{"formula": "Pd6Sn2P", "sg": "P31m", "case": "neutral Pd vacancy (10-fold site), 27-atom cell, from the pure elements", "xc": "DFT-PBEsol", "formation energy [eV]": 1.22}
{"formula": "trigonal Nb₅WC₃", "sg": "P3m1, No. 156", "case": "vanadium dopant on a W site, sublattice concentration 1/4", "xc": "r²SCAN+rVV10", "ΔE_sub [eV]": -0.60}
{"formula": "6R-TaS2", "sg": "R3m", "case": "Lu substituting for Ta (site 1 of 2), 1 in 8", "xc": "SevenNet-0 (machine-learned potential)", "remark": "doubtful: it includes the strain energy of another functional's geometry", "ΔE_sub [eV]": -0.82}
{"formula": "monoclinic Ag₃TeS₃", "sg": "P2₁/m, No. 11", "case": "neutral point defect Te_Ag (5-fold site), 28-atom host supercell", "xc": "mBEEF", "electronic DOS in a window of about ±0.4 eV centered on the Fermi energy [states/eV per atom]": 0.329}
{"formula": "orthorhombic YVO₃", "case": "point defect P_O (5-fold site), sublattice concentration 1/24", "xc": "r²SCAN+rVV10", "total spin moment m_s of the cell [μB]": 15, "largest on-site spin moment [μB]": 1.615}
{"formula": "rhombohedral ordered ZnS₀.₆Se₀.₄", "sg": "R3m, No. 160", "case": "point defect P_S (site 2 of 3), doped with 11.1% phosphorus", "xc": "DFT-HSE06", "remark": "doubtful: the k-mesh, or the interpolation on it, may be too coarse", "calculated max. energy gap near E_F [eV]": 2.630, "total spin moment m_s of the cell [μB]": 0.000, "largest on-site spin moment [μB]": 0.000}
{"formula": "monoclinic La₄BBrCl₄", "sg": "C2/m, No. 12", "xc": "MS-PBEl", "electronic DOS in a window of about ±0.2 eV centered on the Fermi energy [states/eV per atom]": 0.443}
{"formula": "rhombohedral NaCd₄As₃", "sg": "R3̄m, No. 166", "case": "point defect Ga_Cd (4-fold site), sublattice concentration 1/16", "xc": "r²SCAN+D3(BJ)", "ΔE_sub [eV]": 0.39}